Calculated properties

Q: What does r2SCAN shifted to the HSE06 gap give for SrCu<sub>2</sub>S<sub>2</sub> (I4<sub>1</sub>/amd)?
A: The zero-frequency electronic refractive index is 2.30, the ε<sub>inf</sub> is 5.28, the index of refraction at 589 nm is 2.44, the birefringence in the long-wavelength limit is 0.006, the 589 nm birefringence is 0.008 and the ν<sub>d</sub> is 11.

Q: What does DFT-r2SCAN give for the 119Sn Mössbauer spectrum of MgIn<sub>4</sub>Sn (P-6m2)?
A: The Sn isomer shift δ (vs. CaSnO<sub>3</sub> or SnO<sub>2</sub>) is 2.90 mm/s.